[r2SCAN] Rh5WTi6 [No. 65]: G = 58.7 GPa, Young's modulus = 161 GPa, Poisson's ratio ν = 0.37, volumetric mass density = 9.18 g/cm^3, bulk modulus = 206 GPa, AU = 0.37
[r2SCAN] BiZnPt6 [No. 123]: nearest-neighbour spacing d(Pt–Pt) = 2.74 Å, nearest-neighbour Pt–Zn distance = 2.74 Å, nearest-neighbour Pt–Bi distance = 2.83 Å
[r2SCAN+rVV10 shifted to the HSE06 gap] PdKHCl6 [No. 2]: refractive index at 589 nm in a direction 19° from the b axis = 2.41, principal refractive index at 589 nm (axis inclined 41° to c) = 2.71, refractive index at 589 nm in a direction 43° from the a axis = 2.93
[HSE06] MnSrO2Cl [No. 63]: magnitude of the largest Mn magnetic moment within atomic spheres = 3.21 μB